Simulation summary

1. Fe2AlGe in Fm-3m, #225, Sb_{Ge}, sublattice concentration 1/8: r²SCAN+rVV10 substitution energy 0.88 eV
2. CaLa2ThN4 in I4/mmm, #139, Lu_{Th}, sublattice concentration 1/4: r²SCAN+rVV10+SOC substitution energy 1.34 eV
3. SrGaSiH in P3m1, Sn substituting for Ga, 1 in 9: HSE (remark: doubtful: it includes the strain energy of another functional's geometry) substitution energy 1.56 eV
4. δ-AuSn in P63/mmc, #194, Mg_{Sn}, sublattice concentration 1/16: GGA-PBEsol (remark: doubtful) substitution energy -0.51 eV
5. SnGe2As4 in P-42m, #111, In_{Ge}, sublattice concentration 1/8: MACE-MPA-0 (machine-learned potential) substitution energy -0.31 eV
6. HfTaS2Se2 in P3m1, #156, P_{S} (next to 3 Hf), sublattice concentration 1/8: HSE06+D3(BJ) (remark: doubtful: it includes the strain energy of another functional's geometry) substitution energy 2.46 eV
7. BaNb7O9 in P4/mmm, #123, Ga_{Nb} (site 3 of 3), sublattice concentration 1/14: MACE-MPA-0 (machine-learned potential) substitution energy 2.16 eV
8. Zn2BiSbO6 in R-3, #148, Se_{O}, sublattice concentration 1/18: GGA-PBEsol substitution energy 2.62 eV
9. nickel aluminate (NiAl2O4) in I41/amd, #141, Ru_{Al}, sublattice concentration 1/8: LDA (remark: doubtful: it includes the strain energy of another functional's geometry) substitution energy 5.93 eV
10. B2 cobalt monosilicide, W_{Co}, sublattice concentration 1/16: PET-OMat-S (machine-learned potential) substitution energy 1.23 eV
11. YPdGa2 in Cmcm, #63, Ge_{Ga}, sublattice concentration 1/16: HSE substitution energy -0.05 eV
12. Cs5CuO2Te in P4/mmm, #123, Hg_{Cu}, sublattice concentration 1/4: r²SCAN+D3(BJ)-ATM (remark: doubtful: it includes the strain energy of another functional's geometry) substitution energy 1.39 eV